Computed values

Within r2SCAN+rVV10, B2 F2 O3 Sn1 [No. 157] is found to have an electron effective mass of 1.10 electron masses.
Within GFN1-xTB (tight binding), wurtzite GaAs [No. 186] ((11-20) in-plane biaxial strain of -1.5%, no out-of-plane cell relaxation) is found to have an energy relative to the unstrained cell of 4.545 meV/atom and a mean in-plane stress, positive in tension of -2.108 GPa.
Within PBEsol, Pb7 S1 Te6 [No. 166] (remark: without LO-TO splitting) is found to have a highest zone-center phonon of 182 cm⁻¹.
Within r2SCAN, Ga1 H6 Y1 [No. 166] is found to have a volume of 8.5 Å³ per atom.
Within vdW-DF2, Cu1 Pd1 Zn2 [No. 59] is found to have a density of states within about 0.4 eV of the Fermi level of 0.348 states/eV per atom.
Cd2 Pb2 S3 Te1 [No. 8] (+1.6% [010] uniaxial strain, lateral dimensions fixed) was studied in r2SCAN (remark: doubtful: this method may have relaxed the cell to another structure than the given one), where its computed smallest direct gap equals 1.287 eV.
Within HSE06, Ca1 La2 Mg1 [No. 123] is found to have a computed band gap of 0.00 eV.
Within TM, Cl1 Cs3 I2 [No. 164] is found to have a formation energy of -1.85 eV per atom.
Pb3CdSTe3 [R3m] was studied in LDA, where its formation energy equals -0.39 eV per atom.
Ag3 Cu5 [No. 38] was studied in EAM (force field), where its volume equals 14.3 Å³ per atom.
Cl6 Cs1 Sb1 [No. 148] (+2.4% (0001) biaxial strain) was studied in PBEsol (remark: without LO-TO splitting), where its highest zone-center phonon equals 318 cm⁻¹.
In1 Pd1 Sn1 [No. 216] was studied in LDA, where its volume equals 21.5 Å³ per atom.
Within MACE-MPA-0 (machine-learned potential), Ca3 O5 Pb1 [No. 215] is found to have a lowest optical phonon at the zone centre (negative if imaginary) of -103.2 cm⁻¹.
Within r2SCAN+rVV10+SOC, Cd1 In4 Mg3 Pt4 [No. 215] is found to have a computed band gap of 0.00 eV.
Within HSE06, Al1 As2 In3 Sb2 [No. 160] (-1.2% (0001) biaxial strain) is found to have a density of states within about 0.2 eV of the Fermi level of 0.022 states/eV per atom, an energy relative to the unstrained cell of 3.032 meV/atom and a mean in-plane stress, positive in tension of -1.360 GPa.
Within r2SCAN, C2 Zr3 [No. 12] is found to have a phonon-limited resistivity at 300 K of 22.8 μΩ cm.
Rb2CdThSe4 [P2/m] was studied in r2SCAN (remark: without LO-TO splitting), where its highest zone-center phonon equals 177 cm⁻¹.
KCaIrH6 [F-43m] was studied in MACE-MPA-0 (machine-learned potential), where its volume equals 12.1 Å³ per atom.
Within EAM (force field), MoPt4 [I4/m] is found to have a volume of 15.2 Å³ per atom.
Ag1 S1 Se1 Y1 [No. 4] was studied in DD-r2SCANH, where its computed band gap equals 2.20 eV.
Within SevenNet-0 (machine-learned potential), Hf1 Ni5 [No. 65] (remark: without LO-TO splitting) is found to have a highest zone-center phonon of 252 cm⁻¹.
Cd1 Ga1 Sc1 Se2 Te2 [No. 5] was studied in PBEsol, where its formation energy equals -0.67 eV per atom.
B2 N1 P1 [No. 122] (+2% [100] uniaxial strain, lateral dimensions fixed) was studied in HSE06, where its computed band gap equals 3.18 eV.
Al1 In1 Sc1 [No. 216] was studied in SevenNet-l3i5 (machine-learned potential), where its shear modulus (Hill average) equals 19.61 GPa, its Young's modulus (Hill average) equals 53.99 GPa, its elastic constant C11 equals 98.08 GPa, its elastic constant C12 equals 60.43 GPa, its elastic constant C44 equals 20.15 GPa and its Poisson's ratio (Hill average) equals 0.377.
Within r2SCAN, Mg2LaZn2 [I4/mmm] (-2% biaxial strain in the (110) plane) (remark: without LO-TO splitting) is found to have a highest zone-center phonon of 286 cm⁻¹.
Within HSE06, Au2 Sb1 Sn1 [No. 166] is found to have a lowest optical phonon at the zone centre (negative if imaginary) of 79.69 cm⁻¹.
Within HSE12, Ga1 Sc1 Zr1 [No. 107] (cell parameters taken from ScZrAl) is found to have a density of states within about 0.2 eV of the Fermi level of 0.465 states/eV per atom and a mean Fermi velocity of 4.859 10⁵ m/s.
Al1 Pt1 Ta1 [No. 216] (-1.2% strain applied along the [110] axis) was studied in EAM (force field), where its energy relative to the unstrained cell equals -9.474 meV/atom and its uniaxial stress, positive in tension equals 1.236 GPa.
Within r2SCAN, Ca3 O4 Zn1 [No. 221] (remark: doubtful: it includes the strain energy of another functional's geometry) is found to have an energy of mixing from CaO and ZnO in the Fm-3m structure of 77.34 meV/atom.
Within r2SCAN, Br5 Cs1 Mg1 Rb2 [No. 71] is found to have an electron effective mass of 0.37 electron masses.
monoclinic InSe [No. 12] was studied in HSE06+D3(BJ), where its computed band gap equals 1.67 eV. Experimentally, InSe (phase not stated) has a band gap of 1.3 eV (298 K, direct, bulk).
Within BLYP, Rh1 W1 Zr2 [No. 123] is found to have a volume of 19.1 Å³ per atom.